r²SCAN gives Cu2HgSnSe2S2 (Fmm2) a rms displacement at 298 K (S, a) of 0.108 Å, a rms displacement at 298 K (S, b) of 0.108 Å and a rms displacement at 298 K (S, c) of 0.109 Å.
HSE06 + spin-orbit coupling gives hole-type charge carriers in NbNiTe5 (Cmcm, no. 63) a Seebeck coefficient at 600 K (doping 1e+18 per cm³) of 0 μV/K, a Seebeck coefficient at 600 K (doping 1e+19 per cm³) of 0 μV/K, a Seebeck coefficient at 600 K (doping 1e+20 per cm³) of -1 μV/K and a Seebeck coefficient at 600 K (doping 1e+21 per cm³) of -2 μV/K.